DFT results

Formula  Space group  System  Functional  V/N [Å^3/atom]
HfTi2NiSi4  No. 6  -0.5% [001] uniaxial strain  PBEsol  14.4
Pb2AlBiO6  No. 123  -  LDA  12.7
ScGa3O6  No. 146  +2.25% [11-20] uniaxial strain  MACE-MPA-0 (machine-learned potential)  10.6
Mg2ZnO3  P-3m1  -0.75% biaxial strain in the (0001) plane  PET-OMat-S (machine-learned potential)  9.7